DFT-HSE06 gives the Si(C)–B(C) center in diamond (carbon) (charge 0, spin 1/2, about C3v symmetry, nucleus: C with 3 C at 1.53 to 1.55 Å and 1 B at 1.54 Å, 1.54 Å from the atom with the most spin, mean of 3 alike) a carbon-13 contact hyperfine coupling of 0.99 MHz, a ¹³C anisotropic hyperfine parameter b (A∥ = a + 2b) of 5.40 MHz, a local spin population from Voronoi analysis of 0.036 electrons, a s-orbital spin population in the atom's PAW sphere of 0.001 electrons and a spin-up minus spin-down p occupation in the atom's PAW sphere of 0.020 electrons.
DD-PBE0 on HSE06 geometries predicts that the V(Si)–B(Si) center in zinc blende carborundum (3C polytype, charge -1, spin 1, about Cs symmetry, nucleus: C with 3 Si at 1.84 Å, with the most spin) (remark: the ground state is unsure; may be spin-contaminated) has a carbon-13 contact hyperfine coupling of 52.4 MHz, a ¹³C anisotropic hyperfine parameter b (A∥ = a + 2b) of 28.3 MHz and a local spin population from Voronoi analysis of 0.655 electrons.